DFT results

Crystal, Symmetry, System, Theory, Remark, Result, measured
SnGe₆Pb, No. 160, -, LDA, -, E_form 0.14 eV/atom, -
W2SnS3Se3, Cm, -, SCAN+rVV10, doubtful: it includes the strain energy of another functional's geometry, E_form -0.38 eV/atom, -
BaSeO4, I41/amd, -, HSE06, -, "calculated direct gap E_g,dir 5.954 eV", -
SnHgCu₂Se₂Te₂, No. 42, -, LDA, -, electronic density of states near the Fermi level (within about 0.4 eV) 0.183 states/eV per atom, -
Ga₃InSb₂As₂, No. 6, -, HSE06, doubtful: the gap is so narrow that the bands may be inverted, m_e* 0.03 m₀, -
AlCdCuTe₃, No. 8, -, PBEsol, without LO-TO splitting, maximum zone-center phonon frequency (no LO-TO splitting) 320 1/cm, -
PdNiCo₄Y₆, No. 139, -1.2% [100] uniaxial strain, HISS, -, net spin moment 0.20 μB per atom, -
Ag2InBS4, I-4, +1% biaxial strain in the (001) plane, PET-OMat-S (machine-learned potential), -, atomic volume 20.7 Å³ per atom, -
AuTa, No. 51, -, HSE06, doubtful: it includes the strain energy of another functional's geometry, E_form 0.02 eV/atom, -
PbGe3O8, P2/m, -, PBEsol, -, B_0 192 GPa, -
InAgAuSn, No. 119, -, MACE-MPA-0 (machine-learned potential), -, atomic volume 21.7 Å³ per atom, -
Pd₂HfMg, No. 225, -, LDA, -, electronic density of states near the Fermi level (within about 0.2 eV) 0.590 states/eV per atom; mean Fermi velocity ⟨v_F⟩ 6.070 10⁵ m/s, -
Mo₂PbSrO₈, No. 82, -, PBEsol, -, static relative permittivity 17.7, -
inverse spinel SnMg₂O₄, No. 74, -, SCAN0, -, "calculated direct gap E_g,dir 5.538 eV", -
PtSrBaSi, No. 160, -, HSE06, without LO-TO splitting, maximum zone-center phonon frequency (no LO-TO splitting) 267 1/cm, -
GaCd₂AgTe₄, No. 121, (001) plane strained biaxially by +1%, r2SCAN, -, E(ε) − E(0) 0.858 meV/atom; average in-plane stress (tensile positive) 0.412 GPa, -
Ge4S7O, P1, -, PBEsol, -, E_form -0.43 eV/atom, -
Bi₃AlGa₃N, No. 25, -, HSEsol, -, atomic volume 23.1 Å³ per atom, -
zinc-blende BeTe, -, -, PBEsol+U, -, direction-averaged optical dielectric constant 7.496; orientationally averaged refractive index in the long-wavelength limit 2.738; optical birefringence (extraordinary minus ordinary) 0.000, "electronic permittivity 7 (zinc blende, 298 K, infrared reflection), refractive index 2.65 (at 589 nm)"
InZnZr₂, No. 47, -, r2SCAN, -, ρ(300 K) 30.0 uOhm cm, -
CoMnZrGe, No. 216, constrained to the TiMnCoGe lattice, WC, -, calculated bandgap 0.17 eV, -
CdHgZn2Te3Se, Cm, -, PBE0, -, B_0 47 GPa, -
AgScSe₂, No. 156, -, PBEsol, -, static relative permittivity 20.4, -
ZnCdSe₂, No. 186, -, PBEsol, doubtful, lattice thermal conductivity κ_L along c at room temperature 4.710 W/m·K, -
NaGeO₆I, No. 149, (0001) plane strained biaxially by -2%, HSE06, -, "calculated direct gap E_g,dir 5.287 eV; E(ε) − E(0) 11.19 meV/atom; average in-plane stress (tensile positive) -7.248 GPa", -
AlIrNb₆, No. 200, -, PET-OMat-S (machine-learned potential), -, B_0 177 GPa, -
Au₂RbCs₃P₂, No. 6, (001) plane strained biaxially by +1.5%, r2SCAN+SOC, -, "calculated direct gap E_g,dir 1.048 eV", -
Ti4Ni4In2BiSb, I-4, -, PBEsol, without LO-TO splitting, maximum zone-center phonon frequency (no LO-TO splitting) 263 1/cm, -
delta-AuSn, P63/mmc, -, r2SCAN+rVV10, -, electronic density of states near the Fermi level (within about 0.4 eV) 0.316 states/eV per atom, -
Lu2AsBi, R-3m, -1.2% biaxial strain in the (0001) plane, r2SCAN, -, out-of-plane strain ε_⊥ for the (0001) orientation 0.921 %, -
MoV₂N₃, No. 155, -, HSE12s, -, lowest zone-center optical phonon frequency (negative if imaginary) 324.9 1/cm, -
ZrYB₄, No. 191, -, r2SCAN, -, a-axis length 3.219 Å; unit-cell edge length c 7.449 Å; volumetric mass density 5.549 g/cm^3; mean nearest-neighbour distance 2.116 Å, -